Relaxed structures from a DFT study of an ordered alloy with Mn on 1 of 8 Al sites in AlN (P63mc); wurtzite structure, neutral Al7MnN8 cell of symmetry P3m1, in shear on (10-10) along [-12-10]

They can include metastable forms, forms that only their symmetry keeps from distorting, and reference structures, such as a clean host or a free molecule. Many lattices were held, and may come from another functional.

The crystal with its guest (Al7MnN8, net moment 4 μB), relaxed in r2SCAN with the lattice free:
{"group": "Cm", "cell": {"a": 10.851, "b": 6.264, "c": 4.975, "beta": 90.0}, "sites": [["Al", "2a", 0.1648, 0, 0.4969], ["Al", "2a", 0.1667, 0.5, 0.4979], ["Al", "2a", 0.3327, 0.5, 0.9991], ["Al", "4b", 0.0837, 0.251, 0.9991], ["Al", "4b", 0.4176, 0.2528, 0.4968], ["Mn", "2a", 0.3333, 0, 0.987], ["N", "2a", 0.1592, 0, 0.877], ["N", "2a", 0.1667, 0.5, 0.8799], ["N", "2a", 0.3327, 0.5, 0.3795], ["N", "2a", 0.3333, 0, 0.3941], ["N", "4b", 0.0836, 0.2509, 0.3795], ["N", "4b", 0.4204, 0.2611, 0.877]]}
